DFT results

Pd2Si [P-62m], interstitial Li
functional: RPBE on r²SCAN geometries
remark: not checked against measurements
Li defect formation energy (reference: elemental bulk Li): -0.39 eV

molybdenum mononitride (MoN) [Pnma, no. 62], point defect K_Mo
functional: r2SCAN
remark: not checked against measurements; the perfect host can distort, which makes this less sure
defect formation energy of dissolved K, chemical potentials fixed by bulk K and bulk Mo: 4.28 eV

vanadium nitride (VN) [P-6m2, no. 187], point defect Nb_V, chemical potentials bounded by the elemental phases or spontaneous vacancy formation, competing compounds not considered
functional: r2SCAN
remark: not checked against measurements
Nb impurity formation energy in the V-rich limit, referenced to bulk Nb: 0.67 eV
Nb impurity formation energy in the N-rich limit, referenced to bulk Nb: -2.04 eV

interstitial Ti in amorphous LaAlO3, charge q = +3, E_F − E_VBM = E_g/2, mean of the per-cell minimum-energy sites
functional: r²SCAN+rVV10 on r²SCAN geometries
remark: not checked against measurements; a learned potential made the glass
solution energy with respect to elemental bulk Ti: -3.26 eV
E_sol (ref. free Ti atom): -8.13 eV

Al dissolved interstitially in amorphous silicon nitride SiN:H with 20% H, q = 0, average of the lowest-energy sites of the cells
functional: r²SCAN+rVV10 on r²SCAN geometries
remark: not checked against measurements; the glass is a bond-switching model; an electronic state is unsure; the guest binds to a flaw of the glass in some cells
solution energy with respect to elemental bulk Al: -0.08 eV

NbC [Fm-3m], B trapped at a vacancy of C, B next to 6 Nb, including the vacancy's formation, B taken from α-rhombohedral B, removed C referred to the pure element
functional: r²SCAN+rVV10 on rescaled r²SCAN geometries
remark: not checked against measurements; the defect's cell may have distorted, which slightly raises its energy
solution energy E_sol excluding zero-point energy: 0.19 eV

Ru2Al3 [I4/mmm], Re on Al's site, the lowest of the inequivalent sites
functional: RPBE on r²SCAN geometries
remark: not checked against measurements
defect formation energy of dissolved Re, chemical potentials fixed by bulk Re and bulk Al: 1.73 eV

ditungsten carbide (W2C) [P-31m, no. 162], point defect Ca_W, chemical potentials bounded by the elemental phases or spontaneous vacancy formation, competing compounds not considered
functional: optB86b-vdW on r²SCAN geometries
remark: not checked against measurements
Ca impurity formation energy in the W-rich limit, referenced to bulk Ca: 0.95 eV
Ca impurity formation energy in the C-rich limit, referenced to bulk Ca: 0.88 eV